W at the Σ9 symmetric tilt boundary with GB plane (114) and tilt axis [1-10] in bcc Mo, solute coverage of one atom per 0.84 nm²
functional: DFT (r2SCAN)
remark: not checked against measurements
surface binding energy of the solute relative to a substitutional site in bulk Mo, negative for binding, at the most stable site on either fracture surface: -0.01 eV

imidazole adsorbed on amorphous Si3N4 with 4.3 NH2 and 4.3 NH per nm², molecularly adsorbed at 0.86 per nm²
functional: HSE06-D3//r²SCAN+rVV10
remark: not checked against measurements; one small patch, and a learned potential made the glass; the surface is metastable, as it has a lower form
ΔE_ads (negative means binding): -1.03 eV

atomic Cl adsorbed on bare cubic TaN(100), distorted, areal density of adsorbates: 0.65 nm⁻²
functional: RPBE
remark: the thin slab distorts; the surface is metastable, as it has a lower form
shortest interfacial Cl-Ta bond, adsorbate Cl to substrate Ta: 2.43 Å

Sn_Hf in free-standing monolayer 1T-HfS2
functional: hybrid DFT (HSE06)
remark: such sites, shapes and spins missed their lab check
spin magnetic moment per supercell, charge state -1: 1 μ_B
nearest-neighbor distance of the Sn atom (to S) in the -1 charge state: 2.62 Å
atomic charge of Sn by Bader partitioning, total charge -1: 1.53 e
spin magnetic moment per supercell, charge state -2: 0.0 μ_B
nearest-neighbor distance of the Sn atom (to S) in the -2 charge state: 2.71 Å
atomic charge of Sn by Bader partitioning, total charge -2: 1.24 e

anatase TiO2 co-doped with 1 In and 1 Ta on Ti sites per 8 formula units, most stable configuration found, cell and ions fully relaxed, P-42m symmetry, ideal anatase axes (a ≤ b)
functional: DFT (LDA)
remark: the same calculation in PBEsol on the r2SCAN+rVV10 structure missed its lab check; its symmetry isn't settled
optical dielectric constant along the a axis: 6.27
ε∞ (E ∥ b): 6.27
high-frequency dielectric constant along c: 5.68

aqueous [Cu(SO3)(H2O)3], square pyramidal, doublet, ligand bound by 2 O; ligand, in any protonation state: sulfite
functional: ωB97M-V/SMD//B3LYP-D4 with 12 explicit outer waters
sum of IAO charges on the outer-shell water molecules: 0.07 e

the gas-phase reaction HfI4 + SiCl(OSiH3)3 → HfClI3 + SiI(OSiH3)3, second reactant: a molecular model of a chloride; surface modeled: silica
functional: transition-state theory with Eckart tunneling on r²SCAN-D4//ωB97X-D3(BJ)
remark: not checked against measurements; another of the model's groups binds in the highest saddle, which may lie too low
log10(k∞/cm³ molecule⁻¹ s⁻¹) at 100 °C: -29.3
log10(k∞/cm³ molecule⁻¹ s⁻¹) at 200 °C: -26.8
log10(k∞/cm³ molecule⁻¹ s⁻¹) at 300 °C: -25.0
log10(k∞/cm³ molecule⁻¹ s⁻¹) at 400 °C: -23.8

orthorhombic TiIrGe (Pnma), at the r2SCAN equilibrium geometry, lattice constants ordered b < a < c
functional: PBEsol + Boltzmann transport with a constant mean free path
remark: the same calculation in r2SCAN missed its lab check
apparent carrier concentration from the magnitude of the mean Hall coefficient at 295 K: 10.3 ×10²² cm⁻³
carrier Hall mobility normalised to a mean free path of 1 nm at 295 K: 0.354 cm²/(V s)

decomposition of adsorbed CH2C(C)CCHCHC to adsorbed CCHCHC and adsorbed CH2CC on the Ru(0001) surface
functional: harmonic transition-state theory on RPBE//rev-vdW-DF2
base-10 logarithm of the forward reaction rate constant in s⁻¹ at 200 °C: 8.0
base-10 logarithm of the forward reaction rate constant in s⁻¹ at 300 °C: 9.0
base-10 logarithm of the forward reaction rate constant in s⁻¹ at 400 °C: 9.7
log10 of the reverse rate constant in s⁻¹ at 300 °C, per site at unit coverages: 4.1

cubic LiIrAl2 (Fm-3m), at the r2SCAN equilibrium geometry
functional: r²SCAN + Boltzmann transport with a constant mean free path
remark: this method missed its lab check
ordinary Hall coefficient for ωcτ ≪ 1 at 295 K (RH < 0 for electrons): 0.447 ×10⁻¹⁰ m³/C

gaseous AlCl(OH), name: chloro(hydroxo)aluminium
functional: ωB97M-V//ωB97X-D3(BJ)
Al 3s character of the orbital vacated on vertical ionization: 50 %
Al 3p character of the orbital vacated on vertical ionization: 19 %
Cl 3p character of the orbital vacated on vertical ionization: 13 %
O 2p character of the orbital vacated on vertical ionization: 10 %
share of the vertical-ionization hole orbital not accounted for by the isolated atoms' occupied shells: 7 %
RMS radius of the orbital vacated by vertical ionization: 1.8 Å

fluorinated m-ZrO2(-111), F areal density 18.0 × 10¹⁴ cm⁻², reaction Zr(hfac)* + F* + Hhfac(g) → Zr(hfac)2* + HF(g) at a top Zr atom (originally bonded to already come out onto the surface, 6.4 Å from its site, and has 6 F), reconstructed surface, 1.33 nm² cell
functional: RPBE//r²SCAN+rVV10
remark: not checked against measurements; crowded by its periodic images; the surface has many rebuilt forms, and lower ones may exist; the surface is metastable, as it has a lower form
ligand-uptake reaction energy: 0.25 eV

clean W(110) surface, reaction RuCpEt(CO)2 → C9H9O2Ru* + H* (by C-H scission; RuCpEt(CO)2 = dicarbonyl(cyclopentadienyl)(ethyl)ruthenium), 1.13 nm² of surface per supercell
functional: r²SCAN+rVV10
remark: not checked against measurements
energy of the adsorbed products relative to the separated reactants, with surface annealing: -5.25 eV

single Mn atom on suspended single-layer 1T-PtSe2 with one V_Se in the top face
functional: HSE06+rVV10 on r²SCAN+rVV10 geometries
remark: not checked against measurements; the top is a crossing of two electronic states; from below, a trap on the path costs more to leave; leaving the opening costs more
permeation barrier through the sheet from the upper side, relative to the adsorption site where the atom lands: 1.92 eV
through-layer migration barrier for an atom landing on the lower face, relative to its landing site: 0.81 eV

gas-phase reaction LaPh3 → LaPh2 + Ph
functional: CCSD(T)//PBE0-D3(BJ)
remark: not checked against measurements
bond dissociation enthalpy (BDE) at 298 K: 323.8 kJ/mol

cyclo-[C(CH2CH3)(SiI)CHCHCHCH] on Si-terminated NiSi2(111)
functional: optB88-vdW//rev-vdW-DF2
remark: the same calculation in rev-vdW-DF2 missed its lab check
formation energy relative to CH4(g), SiH4(g), HI(g) and H2(g): 4.85 eV

amorphous oxide of In and Zn in the atomic ratio 2:1, In atom (neighbours O at 2.10, 2.12, 2.12 and 2.18 Å; H at 1.75 Å; nearest metal In at 3.22 Å; 1.75 Å from the defect) at interstitial H (charge -1; as H on metal; nearest metals In at 1.8 Å, In at 1.9 Å, Zn at 2.9 Å, In at 3.0 Å and Zn at 3.4 Å)
functional: HSE06 on r²SCAN geometries
remark: such values missed their lab check, which had only other elements; a learned potential made the glass; usually not the lowest form at this charge; the sign means little, as η is near 1
¹¹⁵In C_Q: -285 MHz
η (EFG): 0.93

wurtzite GaN (P63mc), F on N's site next to F on N's site, charge +2, atom: F with 3 Ga at 2.05 to 2.15 Å and 1 F at 2.53 Å, part of the defect
functional: HSE06 ΔSCF on r²SCAN geometries
remark: such values missed their lab check, which had only other elements
F 1s core-level shift with respect to F_N in the +2 charge state: -0.31 eV

alpha-Ga2O3 (R-3c), Al on Ga's site, neutral, averaged over directions
functional: HSE06 (partly with r²SCAN force constants) + T-matrix and Boltzmann transport
remark: the same calculation in r2SCAN missed its lab check
lattice heat conductivity for 1 × 10¹⁷ defects per cubic centimetre at 300 K: 14.7 W/m·K
phononic thermal conductivity at 300 K with 1 × 10¹⁸ defects per cubic centimeter: 14.7 W/m·K
lattice thermal conductivity at 300 K for a defect concentration of 1 × 10¹⁹ cm⁻³: 14.7 W/m·K
lattice thermal conductivity κL (300 K, 1e20 defects/cm³): 14.3 W/m·K
lattice part of the thermal conductivity at 300 K with 1 × 10²¹ defects per cm³: 12.3 W/m·K

formation of Mo(CO)2* and NH* from Mo(NH)(CO)2* on the Mo/N-terminated (001) facet of β-phase Mo2N
functional: RPBE//rev-vdW-DF2
remark: this method puts whole depositions too far uphill; the surface itself rearranges
energy of reaction with all species adsorbed separately: -0.30 eV

hexagonal Ca5Pb3 (P6_3/mcm), at the r2SCAN equilibrium geometry
functional: DFT (PBEsol)
ballistic conductance per unit area across the (0001) plane: 0.321 ×10¹⁵ S/m²
ballistic conductance per unit area across the (10-10) plane: 0.141 ×10¹⁵ S/m²
ballistic conductance per unit area across the (11-20) plane: 0.140 ×10¹⁵ S/m²
ballistic conductance per unit area across the (10-11) plane: 0.268 ×10¹⁵ S/m²

product complex of the gas-phase reaction Al(CH3CH(CH3)O)(CH3)2 + Si(OCH3)(OSiH3)3 → Al(CH3CH(CH3)O)(CH3O)(CH3) + Si(CH3)(OSiH3)3, singlet; second reactant: a molecular model of a methoxy group; surface modeled: silica
functional: ωB97X-D3(BJ)
Al-C bond length (bond that breaks during the reaction): 3.41 Å
MBO of the Al–C bond that breaks in the reaction: 0.03
Si-O bond length (bond that breaks during the reaction): 3.69 Å
MBO of the Si–O bond that breaks in the reaction: 0.00
aluminum–oxygen distance for the bond that the reaction forms: 1.71 Å
MBO of the Al–O bond that forms in the reaction: 1.14

amorphous oxide of Ga and Zn in the atomic ratio 1:1, O atom (bonded to 2 Ga and 1 Zn; 3.27 Å from the defect) at an O vacancy (charge +2; the missing O was bonded to 1 Ga and 3 Zn; nearest metals Zn at 2.0 Å, Zn at 2.3 Å, Zn at 2.5 Å, Ga at 3.2 Å and Ga at 3.2 Å)
functional: DFT (r2SCAN)
remark: not checked against measurements; a learned potential made the glass; includes a lasting rearrangement of the glass; without the cell's charged background, about 0.2 eV higher per unit of positive charge; with the core hole its sign may differ
initial-state ΔBE(O 1s) vs. the O mean in the defect-free film: 0.52 eV
initial-state chemical shift of the O 1s XPS binding energy from the same atom's defect-free value: 0.50 eV

AlEt3 adsorbed on bare NiSi(010), in the setting Pnma, whose b is the shortest axis, coverage 0.89 per nm², reacted: split into AlC4H10 (on Ni) and C2H5 (on Si), 1 Al-C bond opened
functional: vdW-DF2
remark: not checked against measurements; the thin slab distorts; counts from the monomer, though the vapour can be largely dimers; the surface is metastable, as it has a lower form; other products may be lower
reactive adsorption energy from the gas (negative if exothermic): -1.58 eV